Calculated properties

crystal, case, method, remark, result
the reaction AlH2(Me-amd)* → AlH2* + Me-amd* on Rh(111), "Me-amd: N,N'-dimethylacetamidinate", rev-vdW-DF2, this method puts whole depositions too far uphill; a bond is so stretched that an adsorbate may be little more than its pieces, reaction energy with each species adsorbed separately 0.61 eV
"loss of one F atom from adsorbed Al(CH3)2ClF to the surface, forming Al(CH3)2Cl* and F*, on Al-terminated Al3Ta(110)", -, RPBE//rev-vdW-DF2, this method puts whole depositions too far uphill, reaction energy with each species adsorbed separately 0.49 eV
bare W(110), "reaction MoCl5 → MoCl4* + Cl* at a full inhibitor layer of thiophene (bound by thiophene → C4H4S*; 2.7 per nm²), 1.48 nm² cell", r2SCAN+rVV10, not checked against measurements, reaction energy from the separated reactants to the adsorbed products -2.05 eV
Si(110) with H termination away from the reaction site, "reaction SiHCl(g) → SiHCl* (addition to dangling bonds; the Si atom bridges the two sites) at two bonded surface atoms (bare Ge and bare Ge), lateral cell area of 1.25 nm²", HSE06-D3(BJ)//r2SCAN+rVV10, not checked against measurements, energy change on going from the separated reactants to the product -2.56 eV
"loss of one H atom from adsorbed SiH2F to the surface, forming SiHF* and H*, on Si-terminated Mo3Si(110)", -, RPBE//rev-vdW-DF2, not checked against measurements, reaction energy with each species adsorbed separately 0.20 eV
"a-SiO2, surface OH number density = 4.1 per nm²", "etch step (*O)3Si(OH) + HCl(g) + H2O(g) → (*O)3SiCl + H2O(g) + H2O(g) (HCl replacing OH, with H2O as the proton's relay), site with one Si atom initially bonded to four O atoms (1.59, 1.61, 1.64, 1.65 Å), 1.45 nm² surface cell", r2SCAN+rVV10, "not checked against measurements; one patch of a glass that a learned potential made; one site of one small amorphous model; the surface is metastable, as it has a lower form", "ΔE (separated reactants → separated products) 0.50 eV; reaction energy ΔE = E(separated products) − E(separated reactants), best site found 0.41 eV; energy of the adsorbed product state with respect to the separated reactants -0.29 eV; energy to desorb both gaseous products 0.78 eV"
cyclo[C(CHC)CCCHCHCH]* + O* → cyclo[C(CC)CCCHCHCH]* + OH* on Mo(321), -, rev-vdW-DF2, not checked against measurements, reaction energy with each species adsorbed separately 0.59 eV
non-crystalline HfO2 with 6.7 surface OH groups per square nanometer, "reaction [C6H6N]* + HfCp2Cl2 → Cl* + [C6H6N]Hf(C5H5)2Cl (HfCp2Cl2 = dichlorobis(cyclopentadienyl)hafnium) at a full inhibitor layer of aniline (bound by aniline + OH* → C6H6N* + H2O; 4.2 per nm²), less one molecule per cell,, slab cell with a surface area of 1.19 nm²", rev-vdW-DF2//r2SCAN+rVV10, not checked against measurements; one patch of a glass that a learned potential made, reaction energy from the separated reactants to the adsorbed products -0.74 eV; reaction energy between isolated reactants and isolated products 0.40 eV
Ru(PF3)2* → Ru(PF3)* + PF3* on Ru(0001), -, r2SCAN+rVV10//rev-vdW-DF2, this method puts whole depositions too far uphill; a bond is so stretched that an adsorbate may be little more than its pieces; a ligand is bound by another atom than usual, reaction energy with each species adsorbed separately -0.61 eV
non-crystalline Al2O3 with 7.2 surface OH groups per square nanometer, "reaction O-H* + SiH3Cl → O-SiH3* + HCl, slab cell with a surface area of 1.11 nm²", ωB97M-V//r2SCAN+rVV10, not checked against measurements; one patch of a glass that a learned potential made; other bonds change too; the slab has a lower form, reaction energy from the separated reactants to the adsorbed products -0.69 eV; reaction energy between isolated reactants and isolated products -0.49 eV; reaction energy for desorption of the gaseous product 0.20 eV
reaction Ti(N(CH3)2)2Cp(NH)* → Ti(N(CH3)2)2CpN* + H* on N/Ti-terminated TiN(100), -, r2SCAN+rVV10//rev-vdW-DF2, this method puts whole depositions too far uphill, reaction energy with each species adsorbed separately 0.68 eV
AlCl* + H* → Al* + HCl* on the Al-terminated Al3Ti(110) surface, -, r2SCAN+rVV10//rev-vdW-DF2, this method puts whole depositions too far uphill, reaction energy with each species adsorbed separately 1.76 eV
the reaction Al(CH3CH(CH3)O)(CH3)2* → Al(CH3)2* + CH3CH(CH3)O* on Al-terminated γ-TiAl(110), -, optB88-vdW//rev-vdW-DF2, this method puts whole depositions too far uphill, reaction energy with each species adsorbed separately 0.50 eV
elementary step Si2H6* → SiH3SiH2* + H* on F-covered Ir(111) with 13.6 preadsorbed F atoms per nm², lateral cell area: 1.03 nm², RPBE//rev-vdW-DF2, not checked against measurements; an adsorbed state may be short-lived; it may split as it lands, reaction energy with each species adsorbed separately 0.15 eV
CH3CO* → CH3* + CO* on Pt(111), -, rev-vdW-DF2, not checked against measurements, reaction energy with each species adsorbed separately -0.53 eV
dissociation of adsorbed CH2NC(CH3)NCH into adsorbed CHNC(CH3)NCH and H on the Al/Co-terminated CoAl(110) surface, -, RPBE//rev-vdW-DF2, not checked against measurements, reaction energy with each species adsorbed separately -0.27 eV